Computed values

Compound, Symmetry, System, Method, Remark, Result
wurtzite Al0.75Sc0.25N alloyed with In at 4.17% of the cation sites, -, "zero pressure, one Al34Sc12In2N48 SQS", r2SCAN, the same calculation in r2SCAN+rVV10 missed its lab check, "optical dielectric constant normal to the c-axis 4.86; ε_∞,∥ 5.08"
adsorbate-free TiN(100) paired with non-crystalline SiO2 bearing 4.1 OH per square nanometre, -, "initial uptake of dicarbonyl(methylcyclopentadienyl)(nitrosyl)molybdenum after the inhibitor butanethiol (100 Pa; a layer with a one-molecule gap in each cell wherever it stays), precursor pressure of 10 Pa", transition-state theory on rev-vdW-DF2//r2SCAN+rVV10 (no better than guessing on published processes), "this method missed its lab check on sticking probabilities; first steps on ideal surfaces, not a film's selectivity; one patch of a glass that a learned potential made; the slab has a lower form; this approach missed its lab check on selectivity; uptake on TiN(100) is rough", log10 of the uptake rate on TiN(100) over that on SiO2 at 150 °C -13.9
ordered Ga0.125Al0.875N, Cm, "Zr on the Ga site, ordered compound, μ_i set to the pure elements", rev-vdW-DF2 with HSE06 band edges, not checked against measurements, defect formation energy with E_F halfway between the VBM and CBM -0.93 eV; lowest-formation-energy charge state at midgap 1 e
the reaction Al(CH3)F2* → Al(CH3)F* + F* on Al-terminated Al3Ta(110), -, -, harmonic transition-state theory on rev-vdW-DF2, this method missed its lab check on barriers, "log10 of the forward rate coefficient in s⁻¹ at 200 °C 5.7; log10 of the forward rate coefficient in s⁻¹ at 300 °C 7.1; log10 of the forward rate coefficient in s⁻¹ at 400 °C 8.1; log10 k_b (s⁻¹ per site, unit coverages) at 300 °C 13.1; log10 of the reactive sticking coefficient at 300 °C 0.0"
C, Fd-3m, "substitutional Ba, electrically neutral", PBEsol (partly with r2SCAN force constants) + T-matrix, "not checked against measurements; from a small supercell, whose images affect the defect strongly", phonon frequency at the scattering resonance 5.2 THz
"Ba_i in CDO (SiCOH), CH3/Si = 2/3", -, "charge state q = +2, arithmetic mean over cells", DD-PBE0 on r2SCAN geometries, not checked against measurements; the glass is a bond-switching model; a saddle is unconfirmed, diffusion barrier for 10 Å of travel starting at the global-minimum site 1.74 eV
2H-WS2, P6_3/mmc, Sr on the W site, HSE06, not converged with the cell's size; a lower state may be missing, E(0/-) - E_VBM 0.06 eV; E_CBM - E(0/-) 1.53 eV; E(-/2-) - E_VBM 0.85 eV; E_CBM - E(-/2-) 0.74 eV
gas-phase dissociative ionization e⁻ + MeNHNH2 → CH3NNH2⁺ + H + 2 e⁻, -, parent molecule: methylhydrazine, r2SCAN-D4//ωB97X-D3(BJ), -, thermochemical threshold at 0 K 10.19 eV
(100) surface of fcc iridium roughened by randomly placing 0.5 ML of iridium atoms on lattice sites, -, "averaged over 2 independent structures, in-plane cell area 118 Å²", PBEsol + Boltzmann transport, the same calculation in r2SCAN missed its lab check, "1 − p, with p the Fuchs specularity parameter (0 for specular reflection) 0.841; dρ/d(1/t) per surface in the thick-film limit 6.18 μΩ cm nm"
fcc Au Σ3 (55-1)/(117) [1-10] asymmetric tilt grain boundary, -, -, RPBE, not checked against measurements, W_sep (work of separation) 1.06 J/m2
pristine wurtzite ZnO(10-10), -, "reaction Zn* + 2 CH3COOH(g) → Zn vacancy holding 2 H + Zn(CH3COO)2(g) at a top Zn atom (originally bonded to 3 O), A = 1.34 nm² per surface cell", RPBE//r2SCAN+rVV10, r2SCAN+rVV10 missed its lab check on which materials etch, total reaction energy per atom removed -0.58 eV
gas-phase dissociative electron attachment e⁻ + AsH(NHMe)2 → As(NHMe)2 + H⁻, -, -, PBE0-D3(BJ)//ωB97X-D3(BJ), not checked against measurements, thermochemical threshold at 0 K 2.24 eV
non-crystalline In-Zn oxide of metal composition In:Zn = 2:1, -, "Zn atom (bonded to 4 O; 2.33 Å from the defect) at interstitial H (charge -1; as a hydroxyl; nearest metals Zn at 2.3 Å, Zn at 2.5 Å, In at 2.7 Å, In at 2.9 Å and In at 2.9 Å)", HSE06 on r2SCAN geometries, "such values missed their lab check; a learned potential made the glass; it may ionize in a larger cell; metals trap two of the electrons, and in HSE06 such forms are almost never as stable as charge +1; includes a lasting rearrangement of the glass", ⁶⁷Zn quadrupole coupling C_Q (eQV_zz/h) 38.0 MHz
isolated slab with 8 metal-atom layers built from bulk ferroelectric Pca21 ZrO2 in the (101) orientation, -, "polar c axis, -1.5% in-plane biaxial strain, 1 OH⁻ on the P+ face and 1 H⁺ on the P− face per 36 Å²", r2SCAN+rVV10, not checked against measurements, average bond length of 2-fold coordinated O at the positive polar surface 2.02 Å; average Bader charge on O atoms bonded to 2 cations at the positively polarized surface -1.27 e; average bond length of 3-fold coordinated O at the positive polar surface 2.19 Å; average Bader charge on O atoms bonded to 3 cations at the positively polarized surface -1.33 e; mean metal–OH distance for OH bonded to 2 metal atoms at the positive polar face 2.23 Å; mean Bader charge of μ_2-OH on the face at the positive end of the polarization -0.70 e
rutile TiO2, P4_2/mnm, Ir on the Ti site, DD-RSH-CAM, -, nearest-neighbor Ir-O distance (charge state +3) 1.88 Å; displacement of Ir from the lattice site in charge state +3 0.08 Å; nearest-neighbor Ir-O distance (charge state +2) 1.88 Å; displacement of Ir from the lattice site in charge state +2 0.00 Å; nearest-neighbor Ir-O distance (charge state +1) 1.91 Å; displacement of Ir from the lattice site in charge state +1 0.01 Å
unsupported (100) slab of rutile SnO2 (space group P42/mnm) containing 6 cation layers, -, "2×1 periodicity, 2 × (oxygen exchanged for NH) on each of the two faces per 30 Å² cell", r2SCAN+rVV10, not checked against measurements; sensitive to the arrangement of H, "mean length of the bonds from μ_2-NH to cations on the higher-vacuum-level face 2.04 Å; mean net charge per NH from Bader analysis (bound to 2 cations, higher-vacuum-level face) -0.99 e; mean length of the bonds from μ_3-NH to cations on the higher-vacuum-level face 2.15 Å; mean net charge per NH from Bader analysis (bound to 3 cations, higher-vacuum-level face) -0.99 e; average bond length of 2-fold coordinated O at the surface with the higher vacuum level 2.04 Å; average net Bader charge of O with 2 cation neighbors at the face with the higher E_vac -1.25 e"